First-principles data

Pd5Al2 (P-1), neutral Pd-on-Al antisite, 28-atom cell, Al-rich by vdW-DF3-opt1 (remark: doubtful: it includes the strain energy of another functional's geometry) → formation energy E_f 3.00 eV
La2Co5B4 (Fmmm), Fe substituting for Co (site 2 of 3), 1 in 15 by r2SCAN meta-GGA → substitution energy E_sub 0.37 eV
orthorhombic C1 Ge5 Si5 Sn1 (Pmm2), Si_Sn⁰, relative to the pure elements, supercell of 48 atoms by GGA-PBEsol → formation energy E_f -0.43 eV
monoclinic Li1 Na1 Se2 Zn1 (C2/m), (110) facet, film thickness 15.2 Å by r2SCAN meta-GGA → electron affinity (EA) 2.93 eV
Cs5CuBi2 (R-3m), (11-20) surface, 12.9 Å film by GGA-PBEsol → ionisation energy 2.13 eV
orthorhombic Ba1 Co1 O3 (Cmcm), (100) facet, film thickness 11.4 Å by r2SCAN meta-GGA → ionisation energy 4.42 eV
Cs2PdCuCl6 (I4/mmm), neutral Cl vacancy (next to 1 Cu and 1 Pd), 30-atom cell by r2SCAN meta-GGA → DOS near E_F (about ±0.4 eV) 0.254 states/eV per atom
rhombohedral Ni3 Pt1 Sc4 Se14 (R-3m) by r2SCAN meta-GGA → volumetric mass density 5.967 g/cc, avg. NN distance r_NN 2.466 Å, a-axis lattice constant 8.708 Å, unit-cell parameter c 21.06 Å, average distance between Ni and its 6 nearest neighbours 2.402 Å, average distance between Pt and its 6 nearest neighbours 2.500 Å
rhombohedral Ga3 In3 O12 W1 (R3), v_Ga⁰, relative to the pure elements, supercell of 38 atoms by HSE06 hybrid DFT → formation energy E_f 9.38 eV
CaRuO4 (I41/amd) by PBEsol+DMFT → maximum long-time d-shell magnetic moment in the paramagnetic phase 1.237 Bohr magnetons, largest instantaneous d-shell moment m_inst 1.930 Bohr magnetons
Pb7S3Se3Te (P1), Ga substituting for Pb (site 2 of 7), 1 in 14 by HSE06 hybrid DFT → substitution energy E_sub 0.89 eV
tetragonal Co1 Rh1 Sc1 Si2 (I-4m2), (100) facet, film thickness 3.8 Å by optPBE-vdW → calculated energy band gap 0.00 eV
Pd5Al6 (C2/m) by GGA-PBEsol (remark: doubtful: it relaxed to a cell whose proportions differ from the given one's by over 8%) → calculated energy band gap 0.00 eV
Hf5Nb3CN7 (Pm), neutral Nb vacancy (site 2 of 3), 32-atom cell by HSEsol → DOS near E_F (about ±0.4 eV) 0.224 states/eV per atom
Hf1 Te1, (11-20)-oriented film, ca. 7 Å thick by rev-vdW-DF2 → ionisation energy 3.81 eV
hexagonal Hf2 S1 (P63/mmc), Ga_Hf, 1-in-16 replacement by r2SCAN meta-GGA → substitution energy E_sub 1.06 eV